Calculated properties

1. HgAl2GeSb4 [I-42m]: DFT (r2SCAN) ΔH_f -0.09 eV atom⁻¹
2. Cd2InAsS2 [Cmc21], (110) surface: r²SCAN+rVV10 surface energy per unit area 0.53 J/m2
3. HgZnBe3Te4 [P3m1], temperature: 300: Boltzmann equation in PET-MAD, on a structure that the potential relaxed and DFT didn't orientationally averaged κ_ph at T = 300 K from the BTE with MLIP force constants 8.48 W/(m K), largest eigenvalue of the κ_l tensor at 300 K (MLIP + BTE) 11.02 W/(m K), phonon thermal conductivity κ_ph in the direction where it is lowest, from the Boltzmann equation with an ML potential at 300 K 3.40 W/(m K), anisotropy factor κ_lat(max)/κ_lat(min) at T = 300 K from the BTE with MLIP force constants 3.24, direction-averaged LTC in the isotopically pure limit at 300 K (MLP-based phonon BTE) 9.28 W/(m K), average fractional linewidth Γ/ω at T = 300 K from the phonon BTE with an ML potential 0.80 %
4. DyThNi3P3O [P4/nmm]: DFT (r2SCAN) V/N 14.4 Å^3/atom
5. Al4Si2C5 [R-3m]: GW (G0W0@r²SCAN) computed E_gap 2.09 eV
6. chalcopyrite cadmium silicon diphosphide: DD-r²SCANH with spin-orbit coupling computed E_gap 2.09 eV [experiment: band gap 2.21 eV (chalcopyrite)]
7. Re2RuOs [P-6m2]: DFT (r2SCAN) ΔH_f -0.08 eV atom⁻¹
8. ZnAl5Si [R3m]: DFT (r2SCAN) density ρ 3.51 g cm⁻³, ΔE vs. competing phases 102 meV per atom, E_coh 3.34 eV atom⁻¹, DOS at the Fermi level 0.35 per eV per atom